amorphous InGaZnO4, O atom (bonded to 1 In, 1 Ga and 2 Zn; 3.36 Å from the defect) at an O vacancy (charge 0; the missing O was bonded to 2 Ga and 1 Zn; nearest metals Ga at 2.3 Å, Zn at 2.7 Å, Ga at 3.1 Å, Ga at 3.2 Å and Zn at 3.5 Å) by r2SCAN (remark: not checked against measurements; a learned potential made the glass; includes a lasting rearrangement of the glass; with the core hole its sign may differ) => initial-state O 1s core-level shift (CLS) from the mean O binding energy in the defect-free film 0.22 eV, initial-state oxygen 1s core-electron binding energy minus that of the same atom without the defect 0.18 eV